Computed values

amorphous InGaZnO4 (cooled at 3 K/ps), O atom (bonded to 1 In and 2 Ga at 1.86 to 2.11 Å), defect-free, quenched sample 3 by r2SCAN with semicore states (remark: such values missed their lab check; a learned potential made the glass) → quadrupole coupling C_Q of ¹⁷O 4.86 MHz